First-principles data

- Ca2La2Rh (space group P4/mmm): DFT (r2SCAN) density ρ 4.162 g cm⁻³, avg. NN distance rNN 3.051 Å, unit cell dimension a 5.570 Å, lattice constant c 5.928 Å, mean distance between the rhodium site and the 6 closest atoms 2.845 Å
- ZrAuAl (space group P-6m2): DFT (r2SCAN) density ρ 9.447 g cm⁻³, avg. NN distance rNN 2.714 Å, unit cell dimension a 4.424 Å, lattice constant c 3.268 Å, mean distance between the zirconium site and the 14 closest atoms 3.066 Å
- Ag2GaAlO4 (space group Pnnm): DFT (r2SCAN) density ρ 6.801 g cm⁻³, avg. NN distance rNN 1.976 Å, unit cell dimension a 5.087 Å, cell length b 12.34 Å, lattice constant c 2.930 Å, mean distance between the silver site and the 2 closest atoms 2.106 Å
- Hg2SiGeP4 (space group I-4): DFT (r2SCAN) density ρ 5.969 g cm⁻³, avg. NN distance rNN 2.343 Å, unit cell dimension a 5.692 Å, lattice constant c 10.75 Å, mean distance between the silicon site and the 4 closest atoms 2.260 Å